First-principles data

Task: estimate the r2SCAN+rVV10 result for Pt4Sn4Te3S in #146.
Answer: bulk modulus 114 GPa

Task: estimate the DFT-r2SCAN result for YRu4Ge2 in P42/mnm (remark: the magnetic order is undecided).
Answer: largest atomic moment 0.08 μB, magnetisation 0.03 T, size of the spin polarisation at Fermi level 11 % and lead of parallel spins over the best other order 0.0 meV per magnetic atom

Task: estimate the DFT-r2SCAN result for NaFe10Co12Bi2 in #123.
Answer: density 8.28 g/cm³, energy above competing phases 76 meV/atom, cohesive energy 4.49 eV/atom and states at Fermi level 0.27 per eV per atom

Task: estimate the DFT-r2SCAN result for ZnBe3O4 in #215.
Answer: calculated band gap 5.1 eV

Task: estimate the DFT-HSE06 result for ThAuIn in #216.
Answer: calculated least direct gap 0.34 eV and calculated band gap with spin-orbit coupling 0.28 eV

Q: What does r2SCAN+rVV10 give for Ga3GeTe2 in #160?
A: The magnetic moment is 0.0 μB/atom.

Q: What does HSE06+D3 give for CsZnSi3As5 in #17?
A: The magnetic moment is 0.0 μB/atom.

Task: estimate the DFT-r2SCAN result for the (311) surface of W3NiGa2C in #227 (treated as non-magnetic).
Answer: surface energy 2.4 J/m2

Task: estimate the DFT-r2SCAN result for YSc5ZrC4Sb2HF in #160.
Answer: mean surface energy of the equilibrium shape 0.61 J/m², share of the equilibrium shape on its main form of face 66 %, flatness of the equilibrium shape 3.6, elongation of the equilibrium shape 1, sphericity of the equilibrium shape 0.67 and formation energy of a 5 nm particle -1.025 eV per atom

Q: What does DFT-r2SCAN give for BaCoN in #123?
A: The shear modulus is 40 GPa and the Young's modulus is 103 GPa.

Measurements on Gd2Mo3O12 (phase not stated) find a density of 4.58 g/cm³ (single crystal).
Task: estimate the DFT-r2SCAN result for Gd2Mo3O12 in P-421m.
Answer: density 4.47 g/cm³, energy above competing phases 10 meV/atom and cohesive energy 6.16 eV/atom

Q: What does r2SCAN+rVV10 give for LiLaYTiO5Cl in #129?
A: The volume is 14 Å³/atom.

Q: What does DFT-r2SCAN give for TaFeSn in #216?
A: The shear modulus is 81 GPa and the Young's modulus is 207 GPa.

Task: estimate the DFT-r2SCAN result for CoRu3 in #187.
Answer: bulk modulus 291 GPa

Q: What does DFT-r2SCAN give for ordered Mn2Sn0.5Ge0.5 in #129?
A: The largest atomic moment is 3.59 μB, the magnetisation is 0.00 T and the size of the spin polarisation at Fermi level is 0.00 %.

Experimentally, TaO2F (Pm-3m) has a bulk modulus of 36 GPa.
Q: What does DFT-r2SCAN give for TaO2F in #187?
A: The bulk modulus is 112 GPa.

Task: estimate the DFT-r2SCAN result for Co2Ni3Sb in P63/m.
Answer: largest atomic moment 2.06 μB, magnetisation 0.74 T, size of the spin polarisation at Fermi level 51 % and lead of parallel spins over the best other order 60 meV per magnetic atom

Task: estimate the DFT-r2SCAN result for TaNb38O40 in #1.
Answer: magnetic moment 0.0 μB/atom

Task: estimate the r2SCAN+rVV10 result for NaCaMgZrCo3Si3 in #129.
Answer: formation energy -0.5 eV/atom

Q: What does DFT-r2SCAN give for Nb2Mo7RuB10 in #1?
A: The shear modulus is 192 GPa and the Young's modulus is 476 GPa.

Task: estimate the DFT-r2SCAN result for ZnIn2SiAs4 in #82.
Answer: electronic permittivity by r2SCAN 11.96

Task: estimate the DFT-r2SCAN result for Ti2PbB in #63.
Answer: volume 17 Å³/atom

Task: estimate the DFT-r2SCAN result for the (221) surface of ScCo in #221.
Answer: surface energy 2.1 J/m2

Task: estimate the r2SCAN+rVV10 result for Ag2S3 in C2/c.
Answer: bulk modulus 54 GPa